Q: What does transition-state theory on rev-vdW-DF2//r2SCAN+rVV10 give for the reaction MoOF3* + H2 → MoHF3(OH)* on AlN(0001) surface (3/4 ML NH₂ + 1/4 ML NH₃ atop Al) bearing N-MoOF₃* formed from N-H* and MoOF₄ with release of HF (1.00 nm² cell, gas at 10 Pa) (remark: not checked against measurements; the adsorbed and transition states count from slightly different forms of the surface; the polar slab has an unscreened field; the precursor's own reaction is doubtful; the reference surface relaxed to a lower form; with estimated vibrations)?
A: The log10 of the first-order rate constant for reaction of the adsorbed species, in s⁻¹, at 250 °C is -6.8.

Q: What does transition-state theory on ωB97M-V//r2SCAN+rVV10 give for the reaction MoOF3* + H2 → MoHF3(OH)* on amorphous Ta2O5 with 4.7 OH per nm², carrying the product of O-H* + MoOF4 → O-MoOF3* + HF (1.27 nm² cell, gas at 10 Pa) (remark: not checked against measurements; one patch of a glass that a learned potential made; the precursor's own reaction is doubtful; the slab has a lower form; with estimated vibrations)?
A: The log10 of the first-order rate constant for reaction of the adsorbed species, in s⁻¹, at 250 °C is -13.2.

Task: estimate the transition-state theory on optB88-vdW//r2SCAN+rVV10 result for the reaction [C9H15N2]* + Ru(EtCp)2 → EtCp* + [C9H15N2]Ru(EtCp)* (Ru(EtCp)2 = bis(ethylcyclopentadienyl)ruthenium) at a full inhibitor layer of 1,3-diisopropylimidazol-2-ylidene (bound by IiPr → C9H15N2* + ½ H2; 1.9 per nm²) on bare Ru(0001) (1.57 nm² cell, gas at 10 Pa) (remark: not checked against measurements; from a constrained structure, not a true saddle; with estimated vibrations).
Answer: log10 of the first-order rate constant for reaction of the adsorbed species, in s⁻¹, at 250 °C -45.9

Q: What does transition-state theory on optB88-vdW//r2SCAN+rVV10 give for the reaction O-H* + MoCl5 → O-MoCl4* + HCl at a full inhibitor layer of trimethoxy(propyl)silane (bound by Si(nPr)(OMe)3 + H* → SiC5H13O2* + CH4O; 2.5 per nm²) on amorphous HfO₂ film surface with an areal OH density of 6.7/nm² (1.19 nm² cell, gas at 10 Pa) (remark: not checked against measurements; from a constrained structure, not a true saddle; one patch of a glass that a learned potential made; the true top may be higher; with estimated vibrations)?
A: The log10 of the first-order rate constant for reaction of the adsorbed species, in s⁻¹, at 400 °C is -3.2.

Task: estimate the transition-state theory on optB88-vdW//r2SCAN+rVV10 result for the reaction [C2F3O2]* + Mo(CO)6 → [C2F3O2]Mo(CO)5* + CO at a full inhibitor layer of CF3COOH (bound by CF3COOH → C2O2F3* + ½ H2; 5.6 per nm²), less one molecule per cell, on TiN (100), bare (1.78 nm² cell, gas at 10 Pa) (remark: not checked against measurements; from a constrained structure, not a true saddle; with estimated vibrations).
Answer: log10 of the first-order rate constant for reaction of the adsorbed species, in s⁻¹, at 250 °C -37.5

Task: estimate the transition-state theory on r2SCAN+rVV10 result for the reaction Ru(tmm)(CO)3 → Ru(tmm)(CO)2* + CO* (Ru(tmm)(CO)3 = tricarbonyl(trimethylenemethane)ruthenium) at a full inhibitor layer of acetic acid (bound by AcOH → C2H3O* + O* + ½ H2; 3.9 per nm²), less one molecule per cell, on bare Mo(110) slab (1.54 nm² cell, gas at 10 Pa) (remark: not checked against measurements; from a constrained structure, not a true saddle; the inhibitors move aside, over an unknown barrier; the top is only an upper limit; the top may be a constrained point on the way into the layer; with estimated vibrations).
Answer: log10 of the first-order rate constant for reaction of the adsorbed species, in s⁻¹, at 250 °C -0.6

Task: estimate the transition-state theory on HSE06-D3(BJ)//r2SCAN+rVV10 result for the reaction Mo(cht)(CO)2* + H2 → MoH(CO)2(cht·H)* on β-Si3N4(0001) with 6.0 OH and 6.0 NH per nm², carrying the product of Mo(cht)(CO)3 → Mo(cht)(CO)2* + CO (1.50 nm² cell, gas at 10 Pa) (remark: not checked against measurements; an approximate top, which may be no true saddle; the precursor's own reaction is doubtful; the slab has a lower form; with estimated vibrations).
Answer: log10 of the first-order rate constant for reaction of the adsorbed species, in s⁻¹, at 250 °C -2.8

Q: What does transition-state theory on optB88-vdW//r2SCAN+rVV10 give for the reaction Si-H* + Hf(NEtMe)4 → Si-Hf(NEtMe)3* + HNEtMe (Hf(NEtMe)4 = tetrakis(ethylmethylamido)hafnium) on (101) surface of α-cristobalite SiO₂ with 4.9 Si–H bonds per nm² (1.63 nm² cell, gas at 10 Pa) (remark: r2SCAN+rVV10 missed its lab check on sticking probabilities; with estimated vibrations)?
A: The log10 of the first-order rate constant for reaction of the adsorbed species, in s⁻¹, at 250 °C is -3.4.

Task: estimate the transition-state theory on rev-vdW-DF2//r2SCAN+rVV10 result for the reaction HfCl4 → HfCl3* + Cl* at a full inhibitor layer of 3-hexyne (bound by hexyne + H* → C6H11*; 2.8 per nm²) on w-CoO(0001) with a bridging OH density of 5.7 × 10¹⁴ cm⁻² (Co native oxide model) (1.40 nm² cell, gas at 10 Pa) (remark: not checked against measurements; from a constrained structure, not a true saddle; the top may be a constrained point on the way into the layer; the top of the way in, as none of the reaction's own was located; this method nearly closes the oxide's gap; with estimated vibrations).
Answer: log10 of the first-order rate constant for reaction of the adsorbed species, in s⁻¹, at 250 °C 6.3

Task: estimate the transition-state theory on rev-vdW-DF2//r2SCAN+rVV10 result for the reaction [C6H13S]* + Hf(NMe2)4 → NMe2* + [C6H13S]Hf(NMe2)3 (Hf(NMe2)4 = tetrakis(dimethylamido)hafnium) at a full inhibitor layer of hexanethiol (bound by HexSH → C6H13S* + ½ H2; 6.1 per nm²) on bare W(110) slab (1.48 nm² cell, gas at 10 Pa) (remark: not checked against measurements; from a constrained structure, not a true saddle; with estimated vibrations).
Answer: log10 of the first-order rate constant for reaction of the adsorbed species, in s⁻¹, at 250 °C -106.7

Q: What does transition-state theory on HSE06-D3(BJ)//r2SCAN+rVV10 give for the reaction O-H* + MoO2Cl2 → O-MoO2Cl* + HCl at a full inhibitor layer of pinacolborane (bound by HBpin + H* → BC6H12O2* + H2; 2.7 per nm²) on amorphous Al₂O₃ film surface with an areal OH density of 7.2/nm² (1.11 nm² cell, gas at 10 Pa) (remark: not checked against measurements; from a constrained structure, not a true saddle; one patch of a glass that a learned potential made; the slab has a lower form; with estimated vibrations)?
A: The log10 of the first-order rate constant for reaction of the adsorbed species, in s⁻¹, at 400 °C is 4.1.

Q: What does transition-state theory on rev-vdW-DF2//r2SCAN+rVV10 give for the reaction Ge-H* + MoO2Cl2 → Ge-MoO2Cl* + HCl on Si₀.₅Ge₀.₅(100)-(2×1) with the dangling bond of each dimer atom saturated by one H (1.22 nm² cell, gas at 10 Pa) (remark: this method missed its lab check on sticking probabilities; one random arrangement of the alloy; with estimated vibrations)?
A: The log10 of the first-order rate constant for reaction of the adsorbed species, in s⁻¹, at 250 °C is 3.2.

Q: What does transition-state theory on rev-vdW-DF2//r2SCAN+rVV10 give for the reaction Si-H* + MoCl5 → Si-Cl* + MoHCl4 on Si(100)-(2×1), with one NH2 and one H on each dimer, and every NH2 on the same side of the row (1.18 nm² cell, gas at 10 Pa) (remark: this method missed its lab check on sticking probabilities; includes a rearrangement of the surface; the adsorbed molecule has a nearly broken bond; with estimated vibrations)?
A: The log10 of the first-order rate constant for reaction of the adsorbed species, in s⁻¹, at 250 °C is 1.8.

Task: estimate the transition-state theory on optB88-vdW//r2SCAN+rVV10 result for the reaction O-[C5H13O2Si]* + MoCl5 → O-MoCl4* + [C5H13O2Si]Cl* at a full inhibitor layer of trimethoxy(propyl)silane (bound by Si(nPr)(OMe)3 + H* → SiC5H13O2* + CH4O; 2.3 per nm²), less one molecule per cell, on m-ZrO₂(1̄11) hydroxylated with 4.5 bridging OH nm⁻² (1.33 nm² cell, gas at 10 Pa) (remark: not checked against measurements; an unconfirmed saddle; other bonds change too; with estimated vibrations).
Answer: log10 of the first-order rate constant for reaction of the adsorbed species, in s⁻¹, at 400 °C 7.2

Task: estimate the transition-state theory on rev-vdW-DF2//r2SCAN+rVV10 result for the reaction Ru(PhEt)(Et-chd) → Ru(PhEt)* + Et-chd (Ru(PhEt)(Et-chd) = (1-ethyl-1,4-cyclohexadiene)(ethylbenzene)ruthenium) on amorphous Si₂N₂O (1.7 NH₂/nm², 3.4 OH/nm², 3.4 NH/nm²) (1.18 nm² cell, gas at 10 Pa) (remark: this method missed its lab check on sticking probabilities; a lower path may exist; an upper limit; from a constrained structure, not a true saddle; its edge-sharing tetrahedra may be unusually reactive; one patch of a glass that a learned potential made; the slab has a lower form; with estimated vibrations).
Answer: log10 of the first-order rate constant for reaction of the adsorbed species, in s⁻¹, at 250 °C -13.2

Task: estimate the transition-state theory on rev-vdW-DF2//r2SCAN+rVV10 result for the reaction MoF6 → MoF4* + F* + F* (in which further bonds part too) on bare Ta(110) (1.23 nm² cell, gas at 10 Pa) (remark: this method missed its lab check on sticking probabilities; a higher saddle may lie on the way; a lower path may exist; from a constrained structure, not a true saddle; its electronic state is in doubt; other bonds change too; the adsorbed molecule has a nearly broken bond; the path was followed in a higher electronic state; with estimated vibrations).
Answer: log10 of the first-order rate constant for reaction of the adsorbed species, in s⁻¹, at 250 °C 10.9

Q: What does transition-state theory on rev-vdW-DF2//r2SCAN+rVV10 give for the reaction Ru(tmm)(CO)3 → Ru(tmm)(CO)2* + CO* (Ru(tmm)(CO)3 = tricarbonyl(trimethylenemethane)ruthenium) at a full inhibitor layer of aniline (bound by aniline → C6H6N* + ½ H2; 3.9 per nm²), less one molecule per cell, on bare Cu(100) slab (1.01 nm² cell, gas at 10 Pa) (remark: not checked against measurements; from a constrained structure, not a true saddle; the inhibitors move aside, over an unknown barrier; the top may be a constrained point on the way into the layer; with estimated vibrations)?
A: The log10 of the first-order rate constant for reaction of the adsorbed species, in s⁻¹, at 250 °C is 5.3, the log10 of the backward rate constant (s⁻¹) at 250 °C is 11.4 and the log10 of the forward turnover frequency in s⁻¹ at 250 °C, neglecting the reverse reaction is -3.6.

Q: What does transition-state theory on rev-vdW-DF2//r2SCAN+rVV10 give for the reaction HfCpCl3 → C5H4Cl3Hf* + H* (by C-H scission, with the H going to the surface's N; HfCpCl3 = trichloro(cyclopentadienyl)hafnium) on bare cubic TaN(100), distorted (1.54 nm² cell, gas at 10 Pa) (remark: this method missed its lab check on sticking probabilities; a structure isn't fully relaxed; its electronic state is in doubt; the ideal slab's distortion is peculiar to this cell; with estimated vibrations)?
A: The log10 of the first-order rate constant for reaction of the adsorbed species, in s⁻¹, at 250 °C is 1.0.

Q: What does transition-state theory on optB88-vdW//r2SCAN+rVV10 give for the reaction C6H11* + H2O → C6H12O + H* at a full inhibitor layer of 3-hexyne (bound by hexyne + H* → C6H11*; 2.7 per nm²) on a-WO₃ with 4.1 OH/nm² (W native oxide model) (1.46 nm² cell, gas at 10 Pa) (remark: r2SCAN+rVV10 missed its lab check on layers' densities and losses; an approximate top, which may be no true saddle; one patch of a glass that a learned potential made; with estimated vibrations)?
A: The log10 of the first-order rate constant for reaction of the adsorbed species, in s⁻¹, at 250 °C is -7.2.

Task: estimate the transition-state theory on optB88-vdW//r2SCAN+rVV10 result for the reaction MoO2Cl2 → MoO2Cl2* (between the inhibitors) at a full inhibitor layer of butanethiol (bound by BuSH → C4H9S* + ½ H2; 6.5 per nm²), less one molecule per cell, on NiAl (110), bare (0.92 nm² cell, gas at 10 Pa) (remark: not checked against measurements; from a constrained structure, not a true saddle; the adsorbed precursor is ionized, so this holds only at about one per cell; the reference layer relaxed to a lower form; the top may be a constrained point on the way into the layer; with estimated vibrations).
Answer: log10 of the first-order rate constant for reaction of the adsorbed species, in s⁻¹, at 400 °C 5.3